At the PET-OMat-S (machine-learned potential) level, CoNi7SiGe7 [Cm] (+1.5% biaxial strain in the (100) plane) shows a ΔE vs. the undeformed cell of 2.087 meV/atom and an average in-plane stress (tensile positive) of 1.562 GPa.